crystal; symmetry; method; result
KNiPaS3; Cmcm; r²SCAN; "stiffness coefficient c11 118 GPa; stiffness coefficient c12 22.4 GPa; stiffness coefficient c13 10.9 GPa; stiffness coefficient c22 43.7 GPa; stiffness coefficient c23 22.5 GPa; stiffness coefficient c33 152 GPa"
Pd2B; Pnnm; r²SCAN; "stiffness coefficient c44 55.3 GPa; stiffness coefficient c55 41.5 GPa; stiffness coefficient c66 97.6 GPa"
Ba5Ir2; C2/c; r²SCAN; stiffness coefficient c46 0.7 GPa
orthorhombic CuSi3P4; #42; r²SCAN; "stiffness coefficient c44 76.7 GPa; stiffness coefficient c55 61.1 GPa; stiffness coefficient c66 44.2 GPa"